Calculated properties

## gaseous PtCp2, name: bis(cyclopentadienyl)platinum
ωB97X-D3(BJ) results
shortest Pt-C distance (center to ligand): 2.124 Å
longest Pt-C distance (center to ligand): 2.755 Å
Cp-Pt-Cp angle: 180 degrees